DFT results

| Compound | Symmetry | Case | Functional | Result |
|---|---|---|---|---|
| MgCo2BiO6 | R3, rhombohedral | under 4 GPa | r²SCAN | cell length a 5.156 angstrom; unit cell dimension c 12.85 angstrom; D_calc 7.531 g/cm³; ⟨d_NN⟩ 1.939 angstrom; shortest Bi–X distance (X in the first shell) 2.188 angstrom; maximum first-shell bond length around bismuth 2.326 angstrom |
| Au5Cu4Bi | P3m1, trigonal | - | HSE06 | N(E) within ~0.2 eV of E_F 0.281 states/eV per atom |
| GeCl3F3Si | C2/m, monoclinic | under 2 GPa | HSE06+D3 | CBM effective mass 0.75 m_e |
| carbon diselenide (CSe2) | Pa-3, cubic | under 1 GPa | LDA | volume 24 Å³/atom |
| FeCo3Ni3 | I4mm, tetragonal | - | LDA | N(E) within ~0.2 eV of E_F 0.995 states/eV per atom; degree of spin polarisation around E_F -45.80 %; maximum spin magnetic moment on a single atom 2.304 Bohr magnetons |
| PdNiSn | P4/nmm, tetragonal | - | PBEsol | lowest Γ-point phonon frequency excluding acoustic modes (imaginary reported as negative) 52.53 cm⁻¹ |
| Sc2Te3 | Fmm2 | - | r²SCAN+D3(BJ) | CBM effective mass 0.61 m_e |
| C6H2Br2N2O | P212121, orthorhombic | under 4 GPa | PET-OMat-S+D3(BJ) (machine-learned potential) | lowest Γ-point phonon frequency excluding acoustic modes (imaginary reported as negative) 22.56 cm⁻¹ |
| AgCN | R3m | - | HSE06+D3 | theoretical minimum vertical band gap 5.215 eV; direction-averaged hole mass m_h (harmonic mean) 1.528 m_e |
| Ti5NbC3 | P31m, trigonal | - | PET-OMAD-S (machine-learned potential) | bulk modulus B 143 GPa |
| BaAu2HfS4 | I222 | - | B1WC | theoretical electronic band gap 2.2 eV |
| Sc2In2N3F3 | C2, monoclinic | - | HSE06 | strong-absorption onset (α = 10 μm⁻¹) 3.682 eV; reflectance R at λ = 589 nm 15.14 %; index of refraction at 589 nm 2.274; imaginary part of the refractive index at 589 nm 0.000; index of refraction at 193 nm 1.985; imaginary part of the refractive index at 193 nm 1.319 |